Computed values

r²SCAN's bands fitted to HSE06's (with spin-orbit coupling) run on tetragonal Zn2PBr [I-42d, No. 122] finished: bandgap of the input band structure (HSE06 with SOC) = 2.72 eV
r²SCAN's bands fitted to HSE06's (with spin-orbit coupling) run on cubic Mg3SbN [Pm-3m, No. 221] finished: bandgap of the input band structure (HSE06 with SOC) = 1.27 eV
r²SCAN's bands fitted to HSE06's (with spin-orbit coupling) run on orthorhombic SnPbS2 [Pmc21, No. 26] finished: bandgap of the input band structure (HSE06 with SOC) = 0.81 eV
r²SCAN's bands fitted to HSE06's (with spin-orbit coupling) run on rhombohedral ScBiS3 [R3c, No. 161] finished: bandgap of the input band structure (HSE06 with SOC) = 1.62 eV
r²SCAN's bands fitted to HSE06's (with spin-orbit coupling) run on MgCd4S5 [I-4] finished: bandgap of the input band structure (HSE06 with SOC) = 2.57 eV
r²SCAN's bands fitted to HSE06's (with spin-orbit coupling) run on In2Ga3As3S3 [P31m], temperature: 900, bands: hse06, carriers: electrons, doping: 19 finished: bandgap of the input band structure (HSE06 with SOC) = 1.53 eV
r²SCAN's bands fitted to HSE06's (with spin-orbit coupling) run on antiperovskite BiSr3N finished: bandgap of the input band structure (HSE06 with SOC) = 0.59 eV
r²SCAN's bands fitted to HSE06's (with spin-orbit coupling) run on tetragonal InAgBa2O4 [P4/mbm, No. 127], temperature: 600, bands: hse06, carriers: holes, doping: 19 finished: bandgap of the input band structure (HSE06 with SOC) = 2.56 eV